First-principles data

r2SCAN+D3(BJ)+SOC run on AgLi4Lu (P6/mmm, hexagonal) finished: density of states N(E) averaged over approximately E_F ± 0.4 eV = 0.541 states/eV per atom
r2SCAN run on Cd2RbCsP2(11-20) (P-3m1, trigonal), slab thickness = 4.4 Å finished: EA = 0.94 eV